[r2SCAN meta-GGA] α-Al2O3 (R-3c), Ga on Al's site next to a vacancy of Al, charge -3: O Bader charge (one atom, 3.8 Å from the defect center) = -1.58 e, O Bader charge (one atom, 4.1 Å from the defect center) = -1.65 e, O Bader charge (one atom, 4.3 Å from the defect center) = -1.65 e, mean Bader charge per atom for 2 O atoms lying 4.5 Å from the defect center = -1.62 e, Al Bader charge (one atom, 5.0 Å from the defect center) = 2.53 e
[r2SCAN meta-GGA] alpha-quartz SiO2 (P3221), Mg on Si's site next to a vacancy of O, charge 0, atom: O with 1 Si at 1.55 Å and 1 Mg at 1.82 Å, 1.8 Å from the defect: net Bader charge on O in the ground state = -1.59 e, change in O Bader charge relative to the perfect crystal = 0.03 e
[r2SCAN meta-GGA] monoclinic HfO2 (P21/c), interstitial Hf, charge +4, atom: O with 4 Hf at 1.97 to 2.26 Å, 2.0 Å from the defect: net Bader charge on O in the ground state = -1.29 e, change in O Bader charge relative to the perfect crystal = 0.00 e
[r2SCAN meta-GGA] monoclinic ZrO2 (No. 14), Si_Zr–O_i, net charge 0 e: O Bader charge (one atom, 2.9 Å from the defect center) = -1.32 e, O Bader charge (one atom, 3.2 Å from the defect center) = -1.30 e, mean Bader charge per atom for 2 Zr atoms lying 3.2 Å from the defect center = 2.66 e, Bader charge of one O atom 3.4 Å from the defect center (lower value of the 2 types at that distance) = -1.36 e, net Bader charge of one oxygen atom located 3.4 Å from the center of the defect, for the higher-valued of 2 kinds of site there = -1.29 e, Zr Bader charge (one atom, 3.6 Å from the defect center) = 2.65 e